DD-PBE0 on HSE06 geometries run on β-Ga2O3 (C2/m), As on O's site, charge +2, spin 1/2, on the O site with 3 Ga at a mean 1.91 Å, about C1 symmetry, nucleus: As with 1 O at 1.83 Å and 2 Ga at 2.31 to 2.48 Å, part of the defect and with the most spin (remark: this charge is never the stable one; the isotropic part lacks core polarization) finished: isotropic hyperfine coupling to arsenic-75 = 49.2 MHz, axial component T of the As-75 hyperfine tensor (A∥ = a_iso + 2T) = 241 MHz